Calculated properties

PdCo [Pmma, No. 51], (001)-plane biaxial strain: +1.5% by PBEsol → atomic volume 12.9 A^3/atom
CaOF [C2/m, No. 12], +3.6% biaxial strain in (001), no Poisson relaxation by PBEsol → theoretical E_g 3.49 eV